Calculated properties

Zn2ZrTiN4 (space group P2/m) | PET-MAD-S 1.6 (machine-learned potential) | enthalpy of formation: -1.0 eV per atom
Zn2SnSe4 (space group I-42m) | PBEsol | enthalpy of formation: -0.5 eV per atom
CuPtAgAl (space group F-43m, no. 216) | PBEsol | enthalpy of formation: -0.3 eV per atom
LuCaPO (space group R-3m) | PBEsol | enthalpy of formation: -1.9 eV per atom